Simulation summary

- KHC₂O (P1̄, triclinic): r²SCAN+rVV10 mass density 2.19 g/cm³, energy relative to the most stable decomposition products 46 meV atom⁻¹, cohesive energy Ec 5.15 eV/atom